| Formula | Case | Functional | Remark | Shortest bond from adsorbate Cl to surface Ta [Å] | Shortest bond from adsorbate Mo to surface N [Å] | Shortest bond from adsorbate O to surface Ta [Å] | Largest change in Mo-Cl bond length on adsorption [Å] | Largest change in Mo-O bond length on adsorption [Å] |
|---|---|---|---|---|---|---|---|---|
| MoO2Cl2 adsorbed at the bare (100) face of cubic TaN, distorted | undissociated, 0.65 molecules/nm² | r2SCAN+rVV10 | the thin slab distorts; the surface is metastable, as it has a lower form | 2.51 | 2.13 | 1.90 | 0.331 | 0.275 |